Calculations on CdZnTeSe in R3m with Stillinger-Weber (force field) (remark: doubtful: the cell and its end members may not have kept one structure) yield an energy of mixing from CdZnSe2 and CdZnTe2 in the R3m structure of -18.70 meV/atom.